Calculated properties

Ba2Pd4Sb2Se in P-3m1, anion: Se
functional: r2SCAN
hydrolysis reaction energy ΔE for H2Se generation: 0.12 eV per H₂O